When SnSe (dopant: Li, doping density: 10^17.5/cm³, growth: 450 °C at anion share 1) is calculated with r2SCAN, the log10 of the free hole concentration p in cm⁻³ is 19.88, the base-10 logarithm of the compensating charge per cubic centimeter is 12.87 and the solute supersaturation Δμ is -0.391 eV.